Within DFT (PBEsol), Ti2Rh in I4/mmm is found to have an atomic volume of 14.8 Å³ per atom.
TiCoIrAl in Pmmm was studied in OFR2, where its atomic volume equals 13.3 Å³ per atom.
NbCd3 in Pm-3m (on the lattice of NbIr3) was studied in PBEsol+DMFT, where its maximum long-time d-shell magnetic moment in the paramagnetic phase equals 0.111 Bohr magnetons, its max. instantaneous d moment equals 1.758 Bohr magnetons and its mass enhancement factor equals 1.123.
InBPSb in R3m was studied in rSCAN (remark: doubtful: it includes the strain energy of another functional's geometry), where its ΔE<sub>f</sub> equals 0.02 eV/atom.
Ba<sub>3</sub>SrCd<sub>2</sub>S<sub>6</sub> in Cm was studied in r2SCAN meta-GGA, where its mass per unit volume equals 4.519 g/cm3, its mean nearest-neighbour distance equals 2.872 Å, its lattice parameter a equals 21.67 Å, its lattice parameter b equals 4.191 Å, its lattice parameter c equals 7.854 Å and its cell angle beta (conventional cell) equals 109.2 degrees.
Within HSE06+BSE, Na<sub>2</sub>SrSiO<sub>4</sub> in I-42m is found to have a binding energy E<sub>b</sub> of the lowest-energy direct exciton of 0.763 eV, a lowest dipole-allowed exciton energy of 5.357 eV and a refractive index at 589 nm including excitonic effects of 1.774.
3R-WS2 in R3m (+1.2% biaxial strain in the (0001) plane) was studied in HSE06+D3(BJ), where its calculated energy gap equals 1.41 eV. Measurements on unstrained WS2 (3R, R3m) find an optical gap of 2.07 eV.
Within DFT (PBEsol), Sn<sub>2</sub>P<sub>2</sub>TeSe in Imm2 is found to have a N(E) within ~0.2 eV of E<sub>F</sub> of 0.414 states/eV per atom.
PdTeO4 in C2/c was studied in DSH, where its calculated E<sub>g</sub>^dir equals 3.147 eV.
Within r2SCAN meta-GGA, InAl<sub>3</sub>N<sub>3</sub>P in Pm (-1.5% equibiaxial strain in (001)) is found to have an E<sub>strained</sub> − E<sub>unstrained</sub> of 6.064 meV/atom and an avg. in-plane stress (+ = tension) of -4.659 GPa.
Mg<sub>2</sub>CdZnTe<sub>4</sub> in Pmm2 was studied in DFT (PBEsol), where its bulk modulus K equals 40 GPa.
arsenic selenide (As<sub>2</sub>Se<sub>3</sub>) in C2/m ([100] axis strained uniaxially by -3%) was studied in PET-OMat-S+D3(BJ) (machine-learned potential) (remark: without LO-TO splitting), where its maximum zone-center phonon frequency (no LO-TO splitting) equals 244 cm⁻¹.
Sr<sub>2</sub>IrGaN in P4/mmm was studied in DFT (PBEsol), where its bulk modulus K equals 75 GPa.
Within r2SCAN meta-GGA, LiVF<sub>6</sub> in C2/m ([001] axis strained uniaxially by +2.4%) (remark: doubtful: two programs disagree under PBEsol) is found to have a uniaxial tensile stress (negative in compression) of 0.659 GPa.
Within HSE06 hybrid DFT, NbAl<sub>2</sub>Mn<sub>3</sub> in P4/mmm is found to have an atomic volume of 16.0 Å³ per atom.
Within DFT (PBEsol), KLiS in P4/nmm is found to have a ΔE<sub>f</sub> of -1.27 eV/atom.
Within HSE06 hybrid DFT, cadmium silicon arsenide (CdSiAs<sub>2</sub>) in P-4m2 (remark: doubtful: it includes the strain energy of another functional's geometry) is found to have a ΔE<sub>f</sub> of -0.11 eV/atom. Experimentally, CdSiAs2 (I-42d) has a formation enthalpy of -74.5 kJ/mol.
Cd<sub>3</sub>ZnSe<sub>3</sub>Te in Pm was studied in DFT (PBEsol), where its directionally averaged hole effective mass (harmonic mean) equals 0.177 m0, its polycrystalline shear modulus in the Voigt-Reuss-Hill approximation equals 16.79 GPa, its Hill-averaged Young's modulus equals 45.43 GPa, its ν (Hill average) equals 0.353 and its polycrystalline longitudinal sound velocity equals 3.604 km s⁻¹.
Within HISS+SOC, HfPt3S8 in P-3m1 (-3% biaxial strain in the (0001) plane) is found to have a calculated energy gap of 1.43 eV.
SrMg<sub>2</sub>PtZn in I4mm was studied in r2SCAN meta-GGA, where its atomic volume equals 22.9 Å³ per atom.
YInSi<sub>2</sub>O<sub>7</sub> in C2 was studied in HSE06+BSE, where its refractive index at 589 nm including excitonic effects equals 1.880.
C5Bi4 in R3c was studied in r²SCAN+D3(BJ), where its frequency of the lowest Γ-point optical mode (negative values denote imaginary frequencies) equals 41.84 cm⁻¹.
RbTaAs<sub>2</sub> in I-42d (at the lattice parameters of KTaAs<sub>2</sub>) was studied in HSEsol, where its calculated energy gap equals 0.80 eV.
hexagonal graphite (carbon) (sheared by +2.4% between the [11-20] and [0001] axes) was studied in GFN1-xTB (tight binding) (remark: doubtful: the differences between the cells may be largely numerical noise or rounding; without LO-TO splitting), where its maximum zone-center phonon frequency (no LO-TO splitting) equals 1511 cm⁻¹. When unstrained C (graphite, P63/mmc) is measured, the highest zone-centre phonon is 1588 cm⁻¹ (E2u intralayer mode, IR active, infrared reflectance).